InGaZnO₄ (amorphous), O atom (bonded to 3 In and 1 Ga; 3.98 Å from the defect) at interstitial H (charge -1; as H on metal; nearest metals Zn at 1.7 Å, In at 1.9 Å, Zn at 2.4 Å, In at 3.1 Å and Ga at 3.5 Å)
functional: r2SCAN
remark: such values missed their lab check; a learned potential made the glass; usually not the lowest form at this charge
nuclear quadrupole coupling constant C_Q of ¹⁷O: -2.61 MHz
quadrupolar asymmetry parameter ηQ: 0.77